Calculated properties

crystal; space group; system; theory; remark; highest-frequency Γ mode without LO–TO splitting [cm^-1]
CaCuCN; P4/nmm; -; DFT-PBEsol; without LO-TO splitting; 1352
BaAgGa₃ intermetallic; I4mm; +2.4% biaxial strain in the (001) plane; DFT (r2SCAN); without LO-TO splitting; 161
Heusler ZrPd2Al; Fm-3m; +2% biaxial strain in the (001) plane; EAM (force field); without LO-TO splitting; 220
V4NiZn; P4/mmm; -; hybrid DFT (HSE06); without LO-TO splitting; 326
K₂TlAsBr₆; R3; on the lattice of K2TlAsCl6; DFT-PBEsol; without LO-TO splitting; 180
calcium palladium boride CaPd₃B; P4mm; -; DFT-PBEsol; without LO-TO splitting; 532
TaNi intermetallic; P4/nmm; -; DFT-PBEsol; without LO-TO splitting; 226
titanite-type CaSi₂O₅; -; -; r2SCAN+D3(BJ)-ATM; without LO-TO splitting; 1032